First-principles data

With PBE, we obtain for a 2D sheet of AlB$_{3}$N$_{4}$ (remark: doubtful: the cell and its end members may not have kept one structure) a ΔE$_{mix}$ vs. isostructural 2D BN and 2D AlN of 267.3 meV per atom.

With rVV10, we obtain for a 2D sheet of W$_{2}$MoS$_{6}$ (Cm, No. 8) (1 layer) an electron affinity χ of 4.2 eV.

With PET-OMat-S (machine-learned potential), we obtain for SnPtS4 (C2/m) (remark: doubtful: it includes the strain energy of another functional's geometry) a formation energy of -0.4 eV atom⁻¹.

Calculations on V$_{Mg}^{0}$ (site 1 of 3) in Mg$_{5}$ZnO$_{6}$ (Cmmm, No. 65) (24-atom cell) with PBEsol (remark: doubtful: the moment doesn't fit the electron count, so bands are partly filled on this k-mesh) yield a theoretical maximum bandgap in the neighbourhood of the Fermi energy of 3.419 eV and a theoretical HOMO-LUMO energy gap ΔE$_{HL}$ of 0.000 eV.

Calculations on a (110)-oriented zinc-blende indium monophosphide surface (F-43m, No. 216) (6.2 Å film) with PET-OMAD-S (machine-learned potential) yield a surface energy per unit area of 0.7 J/m². Experimentally, it has a surface energy of 0.86 J/m² (single crystal, (110) face, indentation bend fracture).

With PBEsol, we obtain for InGaTe5 (I-4) a volume of 31 Å³/atom.

With PBEsol, we obtain for a (100) surface slab of titanium monosilicide (about 10 Å thick, with Al for the outermost Si) a mean density of states in a window of roughly ±0.2 eV centred on E$_{F}$ of 0.683 states/eV per atom.

Calculations on HfTiN (Cmmm, No. 65) with PBEsol yield a lowest optical phonon frequency at Γ (imaginary shown as negative) of 59.72 cm⁻¹.

Calculations on H$_{2}$CoO$_{2}$ (P-3m1, No. 164) with rev-vdW-DF2 yield a mean density of states in a window of roughly ±0.2 eV centred on E$_{F}$ of 0.918 states/eV per atom, a spin polarisation in the vicinity of the Fermi level of -99.88 % and a highest spin moment of any atom of 2.612 μB.

Calculations on a (001)-oriented potassium fluoride surface (Fm-3m, No. 225) (16.3 Å film) with PET-MAD-S 1.6+D3(BJ) (machine-learned potential) yield a surface energy per unit area of 0.3 J/m².

With LDA, we obtain for the (001) surface of LaNiBN (P4/nmm) (22.1 Å film) (remark: doubtful: it includes the strain energy of another functional's geometry) a surface energy per unit area of 1.1 J/m².

Calculations on Te$_{Se}^{0}$ (site 1 of 2) in a sheet of MoSeTe (36-atom cell) with optB88-vdW (remark: doubtful) yield an electron affinity χ of 4.9 eV.

Calculations on ordered In$_{0.5}$Al$_{0.5}$P (P3m1, No. 156) with PET-OMat-S (machine-learned potential) yield a volume of 24 Å³/atom.

With r2SCAN, we obtain for the (100) surface of MoSi2-type Zr2Pd (I4/mmm) (6.6 Å film) a mean density of states in a window of roughly ±0.2 eV centred on E$_{F}$ of 0.827 states/eV per atom.

Calculations on a neutral S-on-Li antisite in LiPS3 (C2/m) (30-atom cell) with PBE (remark: doubtful: the moment doesn't fit the electron count, so bands are partly filled on this k-mesh) yield a net spin magnetisation per cell of 0.543 μB and a highest spin moment of any atom of 0.027 μB.

With LDA, we obtain for the (11-20) face of Zn2AsBr (No. 160) (film thickness 8.1 Å) a valence band maximum below the vacuum level of 5.5 eV.